{"compound": "ZnMnFe₄O₈", "space_group": "F4̄3m", "method": "HSE06, on the structure from r2SCAN+U, of the electrons alone, at long wavelengths", "birefringence magnitude": 0.000, "refractive index (RI)": 2.245}
{"compound": "Zn2Ni3SbO8", "space_group": "R-3m", "method": "r²SCAN", "magnetic moment [μB/atom]": 0.0}
{"compound": "(221) antiperovskite Ce₃AlN surface", "space_group": "Pm3̄m", "method": "r²SCAN", "surface energy [J m-2]": 1.2}
{"compound": "CaMg₂(AsO₄)₂", "space_group": "R3̄", "method": "r²SCAN", "formation enthalpy [eV atom⁻¹]": -2.3}
{"compound": "MgBeSe₂", "space_group": "I4̄2d", "method": "HSE06", "calculated band gap [eV]": 3.6}
{"compound": "GeTe2", "space_group": "P21/c", "method": "r2SCAN+rVV10", "volume [A^3/atom]": 36}
{"compound": "Cd4ZnS5", "space_group": "I-4", "method": "HSE06", "calculated band gap [eV]": 2.3}
{"compound": "rhombohedral bismuth iron oxide", "method": "r2SCAN+U+rVV10", "lowest optical phonon frequency [cm^-1]": 83}
{"compound": "Li₄ReO₅", "space_group": "I4/m", "method": "r²SCAN", "volume [A^3/atom]": 9}
{"compound": "CuPt-ordered GaAs₀.₅P₀.₅", "experiment": "GaAs0.5P0.5 (alloy, F-43m): thermal conductivity 0.14 W/(cm K) (polycrystal, 273 K, Te-, Se- or Si-doped, n = 2-4e18 cm-3)", "method": "r2SCAN+rVV10", "r2SCAN-BTE κ_l ∥ a at 300 K [W/m-K]": 44.28, "b-axis κ_l at T = 300 K obtained by solving the BTE with the r²SCAN functional [W/m-K]": 44.28, "r2SCAN BTE lattice thermal conductivity along c at 300 K [W/m-K]": 40.50, "Λ_50 at 300 K (phonon BTE, r2SCAN) [nm]": 361.5, "r2SCAN-BTE orientationally averaged lattice thermal conductivity at 300 K in the isotopically pure limit [W/m-K]": 44.22, "4ph scattering rate Γ_4ph normalised by the total rate for heat-carrying modes at 300 K (BTE with r2SCAN force constants) [%]": 8.0}
{"compound": "Li₂Mg₃Si₂", "space_group": "R3m", "system": "gap: own, wavelength: 589, thickness: 500", "method": "r2SCAN with independent particles and r2SCANh's gap, where absorption reaches 1 per μm", "remark": "by direct transitions alone, 1.00 eV above the indirect gap", "absorption onset (α = 1 μm⁻¹) [eV]": 1.57}
{"compound": "(11̄0) Ga₂AlAsSe₃ surface", "space_group": "P1", "method": "r²SCAN", "remark": "may be polar", "surface energy [J m-2]": 0.6}
{"compound": "(331) Nowotny–Juza lithium zinc arsenide surface", "method": "r2SCAN+rVV10", "surface energy [J m-2]": 0.7}
{"compound": "K₂SnO₂", "space_group": "P1̄", "method": "HSE06", "calculated band gap [eV]": 2.2}
{"compound": "TlSn₂Te₃", "space_group": "P3̄m1", "method": "r2SCAN+rVV10", "signed spin polarisation of the current (majority +, minority −) [%]": 0.00, "v_F (rms) [10⁵ m/s]": 5.26, "min. plasma freq. over all directions [eV]": 3.20, "resistivity–MFP product [10⁻¹⁶ Ω m²]": 25.5, "resistivity times electron mean free path along the axis where the product is smallest [10⁻¹⁶ Ω m²]": 23.5, "resistivity–mean free path product along the least favorable axis [10⁻¹⁶ Ω m²]": 26.6}
{"compound": "Ca₂HfN₂", "space_group": "P3̄m1", "method": "r2SCAN+rVV10", "modulus of elasticity in shear [GPa]": 37, "elastic modulus [GPa]": 98}
{"compound": "(112̄3) Y₂Ni₃Ir surface", "space_group": "R3̄m", "system": "non-spin-polarized", "method": "PBEsol", "work function Φ [eV]": 3.7}
{"compound": "calcium sulphite", "space_group": "R3̄", "method": "r²SCAN", "magnetic moment [μB/atom]": 0.0}
{"compound": "HgSnSe", "space_group": "Cmme", "method": "r2SCAN+rVV10, for the best-conducting or the mean polarisation", "remark": "above a zero of ε1 at 0.89 eV that is too damped to count", "lowest plasmon energy for the electric field along the most conductive direction or averaged over directions [eV]": 13.96}
{"compound": "ilmenite-type manganese metastannate", "method": "Boltzmann equation in r2SCAN+U", "remark": "without scattering by spins", "r2SCAN+U anisotropy ratio (max/min) of the lattice thermal conductivity at 300 K": 1.34, "r2SCAN+U phonon thermal conductivity at 300 K in the direction of poorest heat conduction [W/m-K]": 6.98, "κ_l,avg (300 K, phonon BTE, r2SCAN+U) [W/m-K]": 8.56}
{"compound": "FeAlTiO₅", "space_group": "Cmc2₁", "method": "r2SCAN+U", "incompressibility [GPa]": 197}
{"compound": "Ho2Rh3Sn5", "space_group": "Cmc21", "method": "r²SCAN", "formation enthalpy [eV atom⁻¹]": -0.8}
{"compound": "Ag₂CdSiTe₂Se₂", "space_group": "C2", "method": "r²SCAN", "r2SCAN-BTE κ_l ∥ a at 300 K [W/m-K]": 0.56, "b-axis κ_l at T = 300 K obtained by solving the BTE with the r²SCAN functional [W/m-K]": 0.66, "r2SCAN BTE lattice thermal conductivity along c at 300 K [W/m-K]": 0.66, "Λ_50 at 300 K (phonon BTE, r2SCAN) [nm]": 31.3, "r2SCAN-BTE orientationally averaged lattice thermal conductivity at 300 K in the isotopically pure limit [W/m-K]": 0.62, "4ph scattering rate Γ_4ph normalised by the total rate for heat-carrying modes at 300 K (BTE with r2SCAN force constants) [%]": 27.6}
{"compound": "B4 magnesium selenide", "method": "Boltzmann equation in r2SCAN+rVV10", "relative coherence contribution to the lattice thermal conductivity at 300 K (BTE, r2SCAN) [%]": 0.00, "ratio of largest to smallest principal lattice thermal conductivity at 300 K from the phonon Boltzmann equation at the r²SCAN level": 1.18, "300 K lattice thermal conductivity (LTC) in the lowest-κ direction from r2SCAN Boltzmann transport calculations [W/m-K]": 21.99, "mean fractional phonon linewidth at T = 300 K from r²SCAN Boltzmann transport calculations [%]": 0.70, "mean phonon thermal conductivity κ_ph at 300 K calculated using r2SCAN with van der Waals corrections [W/m-K]": 23.3}